{"formula": "B2 TiRu", "xc": "LDA", "density of states within about 0.2 eV of the Fermi energy [states/eV per atom]": 0.262, "Fermi-surface average of vF [10⁵ m/s]": 7.142}
{"formula": "Ir2Co3Rh", "sg": "Pmm2", "xc": "r²SCAN", "ΔEf [eV atom⁻¹]": 0.05}
{"formula": "Li2CuAsS4", "sg": "No. 121", "xc": "WC", "harmonic mean of the directional hole effective masses [mₑ]": 0.983}
{"formula": "HfFe4Zr", "sg": "No. 216", "case": "-2% [001] uniaxial strain", "xc": "GGA-PBEsol", "E_strained − E_unstrained [meV/atom]": 2.651, "axial stress under uniaxial loading (tensile positive) [GPa]": -2.948}
{"formula": "Mn2IrCo2CuAl2", "sg": "No. 115", "case": "P-4m2 atomic arrangement with 67% mixed pairs", "xc": "GGA-PBEsol", "a-axis lattice constant [Å]": 4.064, "unit cell dimension c [Å]": 5.888, "mass per unit volume [g/cm^3]": 9.178, "average nearest-neighbor distance [Å]": 2.499}
{"formula": "La9Co2NiBi3", "sg": "No. 164", "case": "+2.4% [1-100] uniaxial strain", "xc": "PET-MAD-S 1.6 (machine-learned potential)", "volume [Å3/atom]": 30.5}
{"formula": "W3CrB4", "sg": "No. 44", "case": "-1.5% [100] uniaxial strain", "xc": "MACE-MPA-0 (machine-learned potential)", "E_strained − E_unstrained [meV/atom]": 3.111, "axial stress under uniaxial loading (tensile positive) [GPa]": -6.719}
{"formula": "B1 ZnO", "case": "+0.75% [001] uniaxial strain", "xc": "rigid-ion Morse (force field)", "E_strained − E_unstrained [meV/atom]": 0.392, "axial stress under uniaxial loading (tensile positive) [GPa]": 1.817}